{"formula": "tetragonal Cl4 Eu2 O2 Zn1", "sg": "P-4m2, no. 115", "xc": "PBEsol with Hubbard-I f levels", "theoretical gap in the Hubbard-I limit, where it is zero or a 4f level sets it [eV]": 3.0}
{"formula": "tetragonal Pd2 Sb2 Sm1", "sg": "P4/nmm, no. 129", "xc": "PBEsol with Hubbard-I f levels", "theoretical gap in the Hubbard-I limit, where it is zero or a 4f level sets it [eV]": 0.0}
{"formula": "LaEu2Pd4As4", "sg": "Pmmm", "xc": "PBEsol with Hubbard-I f levels", "theoretical gap in the Hubbard-I limit, where it is zero or a 4f level sets it [eV]": 0.0}
{"formula": "Ce5Fe2B6", "sg": "R-3m", "xc": "PBEsol with Hubbard-I f levels", "theoretical gap in the Hubbard-I limit, where it is zero or a 4f level sets it [eV]": 0.0}